Relaxed structures from a DFT study of W on Si's site near the interface of SiO2 on Si3N4

They can include metastable forms and reference structures, such as a clean host or a free molecule. Learned potentials proposed many of the starting structures, and made any amorphous part.

A periodic cell (H22N162O150Si193W, charge +2), relaxed in HSE06:
528
Lattice="11.3 11.3 0 -11.3 11.3 0 0.0291 0.0511 25.4063" pbc="T T T"
Si 1.008 8.004 0.012
O 8.491 9 0.125
O -4.984 10.15 0.134
O 6.277 10.159 0.143
O -2.248 5.86 0.34
Si -4.462 8.617 0.251
Si 6.961 8.697 0.294
Si -8.081 9.733 0.291
Si 3.243 9.734 0.319
O -0.827 10.575 0.329
O 10.609 10.647 0.305
O -2.292 17.247 0.334
N 1.803 17.765 0.348
N 1.769 6.467 0.378
N -0.585 7.853 0.44
N -0.558 19.187 0.44
Si -1.697 2.247 0.664
O 5.038 5.902 0.72
Si -1.675 13.579 0.684
N -7.09 8.38 0.8
N 4.187 8.364 0.848
O 5 17.224 0.791
O -0.239 2.958 0.867
N 1.682 9.28 0.869
O -0.221 14.258 0.944
N 1.695 20.558 0.877
Si 1.105 2.011 0.986
Si -5.104 16.089 1.034
N -7.525 11.157 1.063
N 3.778 11.151 1.087
Si 1.149 13.334 1.059
Si 6.127 16.1 1.086
N -2.999 3.101 1.301
Si 3.495 3.901 1.284
Si -5.794 10.917 1.268
Si 5.512 10.941 1.294
N -3.014 14.423 1.284
Si 3.478 15.134 1.334
O 2.537 2.623 1.399
Si -1.31 6.594 1.423
Si -1.283 17.936 1.405
N -5.04 12.353 1.588
N 6.275 12.359 1.627
N -6.21 14.822 1.617
O 2.556 13.84 1.675
N 5.091 14.823 1.736
N -4.682 7.97 1.841
N 6.626 7.98 1.836
N -2.051 12.196 1.813
N 9.269 12.17 1.804
Si -0.699 11.154 1.887
Si 10.65 11.154 1.879
N -0.078 5.511 2.001
N -0.103 16.815 1.998
Si 1.523 17.435 1.97
Si 1.511 6.153 2.064
Si -3.54 12.919 2.061
Si 7.785 12.904 2.091
N 0.701 0.924 2.204
N 0.672 12.183 2.205
N 2.741 4.999 2.317
N 2.708 16.261 2.34
N -4.177 5.289 2.421
Si -6.275 8.431 2.381
Si 5.053 8.451 2.417
N -4.187 16.596 2.408
Si 1.294 9.229 2.597
Si 1.312 20.492 2.569
Si -5.8 13.47 2.675
Si 5.525 13.475 2.736
Si -3.259 3.902 2.811
N -0.329 9.78 2.837
N -6.104 10.078 2.788
N 5.21 10.09 2.808
Si -3.267 15.208 2.809
N -0.305 21.092 2.838
N -2.15 7.102 2.891
Si -7.558 11.036 2.858
Si 3.757 11.049 2.895
N -2.15 18.421 2.889
Si -3.917 6.926 2.961
H -1.038 9.066 2.958
Si -3.899 18.229 2.962
H -1.03 20.393 2.952
N 1.478 7.572 3.092
N 1.473 18.846 3.078
N -4.26 13.873 3.385
N 7.086 13.856 3.422
Si -0.311 4.611 3.468
H 3.598 6.96 3.498
N -8.921 10.2 3.498
N 2.387 10.198 3.508
Si -0.325 15.921 3.454
H 3.605 18.218 3.48
N -7.034 12.612 3.573
N 4.307 12.583 3.634
N 0.911 3.429 3.691
N -1.796 3.85 3.741
N -6.901 7.502 3.692
N 4.409 7.517 3.706
N 0.868 14.723 3.735
N -1.815 15.144 3.736
Si 0.722 1.697 3.824
Si 2.402 4.247 3.849
Si 0.704 12.994 3.828
Si 2.373 15.54 3.853
H -1.556 1.889 4.101
H -1.566 13.19 4.118
N -0.822 1.285 4.435
N -0.841 12.562 4.429
Si -1.65 6.712 4.537
Si -1.644 18.024 4.527
N -0.133 6 4.631
N -4.48 7.378 4.578
N 6.823 7.388 4.575
N -0.143 17.296 4.634
N 2.423 5.68 4.712
N 2.411 16.968 4.729
Si 1.341 18.219 4.728
Si 1.342 6.926 4.76
N -9.333 12.447 4.896
N 1.961 12.441 4.893
N 3.444 3.536 4.984
N 3.423 14.827 4.996
N -2.867 5.553 5.097
Si -9.404 10.717 5.096
Si 1.894 10.722 5.113
Si -7.771 13.168 5.097
Si 3.521 13.168 5.114
N -2.873 16.861 5.086
Si -6.064 7.207 5.163
Si 5.249 7.216 5.177
H -3.9 13.769 5.204
H 7.424 13.757 5.21
Si -2.271 4.024 5.469
Si -2.278 15.329 5.458
N 0.326 10.402 5.664
N 0.328 21.715 5.662
N -2.036 7.772 5.839
Si -1.021 11.6 5.775
Si 10.286 11.61 5.774
N -2.034 19.078 5.838
Si -3.52 6.845 5.92
N -3.242 14.013 5.949
Si -3.511 18.152 5.918
Si 3.313 5 5.962
N 4.87 5.671 6.016
N 8.072 14.009 5.964
Si 3.303 16.293 5.963
N 4.866 16.963 6.013
N 1.863 7.696 6.225
N -8.227 10.139 6.227
N 3.078 10.137 6.233
N 1.854 18.996 6.211
N -2.381 10.672 6.266
N 8.922 10.681 6.264
H -0.475 5.039 6.4
H -5.747 10.666 6.41
H 5.556 10.669 6.411
H -0.475 16.325 6.379
N -6.239 8.273 6.553
N 5.07 8.279 6.563
N -1.138 4.324 6.667
N -7.115 12.832 6.662
N 4.178 12.83 6.679
N -1.148 15.623 6.66
Si -7.948 8.52 6.798
Si 3.364 8.525 6.814
Si -2.01 9.078 6.894
Si -2.001 20.386 6.889
Si -7.018 11.127 6.962
Si 4.288 11.129 6.968
N -0.565 0.852 7.307
N -0.568 12.145 7.305
N 2.28 5.166 7.36
N -4.3 6.548 7.39
Si 0.348 10.632 7.377
N 2.279 16.469 7.369
Si -5.503 16.568 7.432
Si 5.789 16.566 7.429
N -4.296 17.852 7.387
Si 0.355 21.938 7.374
Si -3.83 13.783 7.546
Si 7.47 13.785 7.556
N -5.235 14.841 7.638
N 6.064 14.839 7.644
N -3.609 9.153 7.728
N 7.699 9.159 7.728
Si -3.323 10.89 7.743
Si 7.983 10.895 7.744
Si 1.828 18.091 7.744
Si 1.838 6.788 7.758
Si -4.976 8.13 7.851
Si 6.337 8.133 7.859
N -0.544 9.274 7.943
N -4.507 12.165 7.904
N 6.795 12.166 7.911
N -0.539 20.582 7.94
N -9.668 11.507 8.131
N 1.629 11.501 8.13
Si -6.618 13.843 8.08
Si 4.677 13.844 8.087
Si -1.049 15.092 8.246
N 0.588 3.157 8.262
Si -1.046 3.793 8.255
N 3.177 7.683 8.332
N 0.584 14.454 8.256
N 3.165 18.989 8.322
Si 0.533 1.492 8.408
Si 0.531 12.791 8.404
N -2.369 2.711 8.505
N -2.371 14.005 8.495
Si 1.961 4.059 8.626
Si 1.955 15.361 8.627
N -7.088 10.845 8.686
N 4.214 10.836 8.69
N 4.91 5.537 8.847
N 4.902 16.84 8.844
N 0.585 6.946 8.938
N -8.03 14.383 8.868
N 3.264 14.383 8.872
N 0.58 18.249 8.936
N -2.425 11.156 9.178
N 8.879 11.16 9.181
Si -5.638 11.665 9.228
Si 5.662 11.664 9.233
Si 0.237 8.601 9.299
Si 0.237 19.903 9.297
Si 4.313 7.009 9.449
Si -8.71 10.968 9.426
Si 2.589 10.967 9.426
Si 4.298 18.313 9.438
N -5.682 8.142 9.459
N 5.63 8.139 9.464
N -1.074 4.854 9.596
Si -1.893 12.752 9.577
Si 9.409 12.754 9.583
N -1.079 16.153 9.589
H -6.025 16.27 9.602
H 5.273 16.282 9.604
N -6.203 13.156 9.696
N 5.09 13.152 9.7
N 1.69 9.544 9.856
N 1.687 20.849 9.858
N -0.21 1.265 9.964
N -0.212 12.561 9.96
H -1.918 4.826 10.148
H -1.924 16.124 10.14
N 1.72 4.834 10.154
Si 0.252 5.737 10.206
N 1.708 16.129 10.156
Si 0.246 17.038 10.201
N -4.833 10.643 10.286
N 6.47 10.642 10.291
Si -7.732 13.594 10.408
Si 3.56 13.593 10.409
Si -3.249 11.174 10.671
Si 8.055 11.174 10.674
N -8.891 12.295 10.655
N 2.404 12.29 10.654
Si -5.429 9.135 10.84
Si 5.88 9.132 10.846
N -0.392 8.676 10.889
N -0.397 19.981 10.887
N 3.878 6.485 11.038
H -2.497 7.034 11.036
N -2.86 12.871 10.97
N 8.442 12.871 10.975
N 3.862 17.79 11.027
H -2.499 18.333 11.025
Si 2.936 5.018 11.347
Si 2.926 16.319 11.346
Si 0.653 0.858 11.367
Si 0.648 12.154 11.365
Si 1.179 9.206 11.459
Si 1.172 20.511 11.459
N -7.623 14.773 11.704
N 3.665 14.771 11.701
N -0.126 6.25 11.837
Si -1.326 7.533 11.768
N -0.13 17.552 11.834
Si -1.33 18.833 11.761
O -4.245 8.742 11.914
O 7.063 8.735 11.917
N -6.825 9.168 11.905
N 4.485 9.157 11.912
N -2.593 10.755 12.225
N 8.715 10.753 12.225
Si -7.536 7.635 12.31
Si 3.774 7.628 12.324
N -10.348 10.677 12.266
N 0.954 10.672 12.264
N 2.046 8.01 12.393
N 2.038 19.315 12.391
Si -2.218 12.468 12.483
Si 9.088 12.466 12.486
N -0.509 1.594 12.59
N -0.512 12.887 12.588
O 2.238 5.412 12.772
O 2.233 16.717 12.773
Si 1.16 6.613 12.928
O 5.595 16.037 12.928
Si 1.154 17.917 12.928
Si -3.858 9.935 12.995
Si 7.454 9.928 12.996
N -5.206 11.057 13.023
N 6.101 11.05 13.027
O -5.692 16.029 12.969
Si 4.527 14.825 13.243
N -1.691 8.159 13.318
Si -6.682 10.238 13.306
Si 4.623 10.232 13.307
Si -6.774 14.825 13.257
N -1.703 19.452 13.313
H -1.123 8.974 13.521
O -8.028 11.121 13.504
O 3.275 11.113 13.503
H -1.125 20.258 13.523
O -5.9 13.527 13.587
O 5.417 13.534 13.569
N -6.646 7.054 13.746
O -3.262 12.941 13.657
O 8.049 12.934 13.666
N 4.65 7.045 13.772
Si -9.588 10.75 13.786
Si 1.713 10.745 13.784
Si -5.297 5.96 13.905
O -3.85 6.748 13.886
Si -4.788 12.44 13.945
Si 6.517 12.441 13.942
O -3.855 18.031 13.948
Si -5.306 17.248 13.958
Si 0.121 1.886 14.13
Si 0.111 13.176 14.132
O 1.18 3.095 14.203
O 1.16 14.393 14.214
O 0.847 6.881 14.507
Si -2.896 7.938 14.512
O 0.838 18.193 14.506
Si -2.887 19.234 14.527
O 3.595 3.727 14.615
N -3.731 9.44 14.646
N 7.576 9.436 14.645
O -10.355 11.879 14.613
O 0.944 11.871 14.609
O 3.594 15.01 14.6
O 1.519 9.429 14.669
O 1.521 20.734 14.67
N -6.449 9.547 14.891
N 4.854 9.542 14.891
O -1.034 2.162 15.204
Si -6.782 7.92 15.236
O -1.062 13.42 15.195
O -5.113 5.161 15.314
Si 4.517 7.92 15.258
Si 2.242 3.294 15.42
Si 1.533 8.026 15.446
Si 2.241 14.592 15.417
O -5.157 16.456 15.382
Si 1.534 19.33 15.448
O -4.898 11.83 15.46
O 6.398 11.832 15.456
Si -5.016 10.194 15.625
Si 6.292 10.193 15.61
O 3.046 7.644 15.848
O 3.05 18.934 15.824
O -2.198 7.757 15.957
O -2.161 19.079 15.96
O -5.669 7.401 16.325
O -8.881 13.189 16.265
O 2.401 13.181 16.26
O 5.618 7.401 16.362
O 1.563 15.69 16.45
O 1.533 4.376 16.461
Si -4.981 5.967 16.702
Si -1.05 1.987 16.8
O -0.81 5.788 16.825
Si -1.059 13.296 16.797
O -0.769 17.111 16.834
Si -4.963 17.284 16.752
O 0.803 8.242 16.866
O 0.827 19.561 16.875
Si -2.019 6.78 17.223
O -5.16 9.985 17.243
O 6.155 9.961 17.219
O -2.557 12.915 17.198
O 8.757 12.851 17.154
Si -1.976 18.102 17.228
O 0.093 0.965 17.285
O -3.489 6.09 17.33
O 0.068 12.255 17.283
O -3.45 17.41 17.318
Si 0.206 4.669 17.383
Si -9.602 12.206 17.387
Si 1.675 12.199 17.38
Si 0.243 15.979 17.386
O -0.703 3.361 17.546
O -9.316 10.589 17.509
O 1.952 10.572 17.499
O -0.681 14.676 17.501
O 5.464 16.421 17.738
O -5.753 16.48 17.881
Si 1.193 9.25 18.079
Si 1.23 20.558 18.098
O -6.596 14.109 18.393
O 4.678 14.089 18.38
Si 7.966 13.076 18.529
Si -5.457 10.781 18.626
Si 5.825 10.763 18.587
Si -3.308 13.094 18.601
O 7.272 14.538 18.587
O -1.653 7.495 18.652
O -0.219 9.685 18.746
O 4.374 11.457 18.747
O -4.443 12 18.728
O 6.833 11.986 18.696
O -9.025 12.89 18.75
O 2.258 12.86 18.743
O -4.01 14.553 18.744
Si 5.8 15.205 18.727
O -1.628 18.814 18.658
O -0.19 21.001 18.75
O -6.902 11.49 18.815
Si -5.488 15.211 18.82
O 0.586 5.126 18.888
O 0.621 16.384 18.89
Si 3.825 12.936 19.128
Si -7.464 12.969 19.147
O 2.052 8.364 19.186
O 2.104 19.694 19.185
Si -1.339 8.823 19.535
Si -1.32 20.15 19.537
O 8.557 9.582 19.746
O -2.216 12.75 19.737
O 9.042 12.765 19.692
O -2.738 9.569 19.793
O -5.262 9.838 19.939
O 6.015 9.805 19.891
O 3.821 6.541 20.211
O 5.745 15.922 20.168
O 3.843 17.87 20.229
O -5.686 15.828 20.31
Si 2.48 7.437 20.439
Si 0.677 4.955 20.476
Si 0.757 16.262 20.487
Si 2.505 18.771 20.472
O 1.764 3.787 20.744
O 3.927 13.388 20.675
O -7.388 13.489 20.693
O 1.855 15.102 20.736
Si 7.35 9.824 20.805
Si -3.935 9.833 20.866
O 1.319 17.735 20.919
O 1.319 6.391 20.985
O -0.704 8.7 21.049
Si 4.789 5.62 21.144
Si 4.845 16.904 21.078
O -0.73 20.058 21.062
Si 8.9 12.267 21.219
O -0.707 4.535 21.263
Si -2.317 12.261 21.272
O -0.632 15.827 21.269
Si 3.066 3.263 21.524
O -3.625 11.306 21.522
O 7.605 11.3 21.466
Si 3.151 14.529 21.511
O 10.17 11.365 21.646
O 2.882 8.397 21.705
O -1.06 11.313 21.674
O 2.851 19.775 21.71
O -5.494 6.514 21.982
O 5.759 6.522 22.045
O -4.024 8.698 22.02
O 7.258 8.684 21.959
O -2.317 13.684 22.05
O 8.81 13.711 21.977
O 4.01 15.828 21.963
O 3.797 4.654 22.084
Si -0.502 21.262 22.146
Si -0.495 9.887 22.151
Si -1.371 3.509 22.381
Si -1.228 14.836 22.44
O 1.076 21.576 22.382
O 1.085 10.132 22.464
O -0.153 2.523 22.815
O -8.698 13.75 22.827
O 2.684 13.749 22.825
Si -4.487 7.388 22.876
Si 6.852 7.404 22.863
Si 2.221 9.127 22.956
Si -9.138 9.216 22.954
O 0.01 13.962 22.976
O -3.178 17.768 23.22
O -3.202 6.473 23.284
O -1.144 9.347 23.526
O -1.198 20.76 23.517
Si 1.218 2.703 23.573
O -1.981 4.294 23.663
O 1.209 4.425 23.725
Si 1.421 14.229 23.674
O -1.922 15.628 23.681
O 1.427 7.886 23.807
O 1.456 15.905 23.754
O 1.268 19.45 23.792
O 3.865 6.771 23.955
O -8.099 9.839 24.048
O 3.673 17.839 24.008
O 3.212 9.755 24.07
W 2.388 5.734 24.264
Si -2.971 5.338 24.426
N -5.189 7.774 24.391
N 6.263 7.832 24.428
Si -2.919 16.671 24.4
Si 2.543 16.792 24.582
H -1.769 13.145 24.719
H 9.479 13.122 24.699
O 1.324 1.71 24.826
O 1.492 13.179 24.909
O -4.374 4.756 25.025
O -4.339 16.068 24.964
O 3.296 4.483 25.114
Si -6.599 7.16 25.131
Si -1.382 9.261 25.112
Si -1.271 20.622 25.117
Si 4.878 7.258 25.197
O 3.361 15.532 25.191
O -2.874 8.844 25.388
Si 1.094 19.284 25.383
